Computed values

Zn4CaSeTe4 in Imm2 by DFT (PBEsol) → theoretical smallest direct gap 1.088 eV
Sn3Pb3S4Se2 in P3m1, +2% uniaxial strain along [0001] by hybrid DFT (HSE06) → theoretical smallest direct gap 0.556 eV
Ca4TaNbN6 in C2 by hybrid DFT (HSE06) → theoretical smallest direct gap 2.684 eV
GaAlN2 in P4/nmm, +1.6% biaxial strain in the (001) plane by hybrid DFT (HSE06) → theoretical smallest direct gap 3.283 eV
Be3HgS3Se in R3m, -1% uniaxial strain along [11-20] by DD-r2SCANH → theoretical smallest direct gap 2.554 eV
BiLaLi2Te4 in P2/m, on the lattice of Li2YBiTe4 by HISS+SOC → theoretical smallest direct gap 1.448 eV
GaCa3AsO3 in P63/mmc by DD-RSH-CAM → theoretical smallest direct gap 1.886 eV
PbCd3Se2S2 in C2, +3% shear strain between [001] and [010] by B3LYP → theoretical smallest direct gap 3.056 eV
SnSi4O9 in C2, on the lattice of SnGe4O9 by DD-RSH-CAM → theoretical smallest direct gap 6.576 eV
fluorite-type SnO2 in Fm-3m by MS-PBEl → theoretical smallest direct gap 1.717 eV [measured: SnO2 (P42/mnm): band gap = 3.5 eV (n-type electrode)]
BaSeWO6 in P3 by hybrid DFT (HSE06) → theoretical smallest direct gap 4.774 eV
Zn2MgSeTe2 in P3m1 by hybrid DFT (HSE06) → theoretical smallest direct gap 1.703 eV, hole mass (harmonic mean over directions) 0.298 m_e
ordered InP0.5Sb0.5 in I-42d by MN15 → theoretical smallest direct gap 1.526 eV
Al3InP3As in R3m by SCAN+rVV10 → theoretical smallest direct gap 2.309 eV
ZnCdBe2S4 in P3m1 by DD-r2SCANH+SOC → theoretical smallest direct gap 3.578 eV
WAlInO6 in P-31c, +3% biaxial strain in the (0001) plane, other dimensions held by LC-ωPBE (remark: doubtful: the run may have ended in a false, metastable or unconverged electronic or spin state) → theoretical smallest direct gap 9.925 eV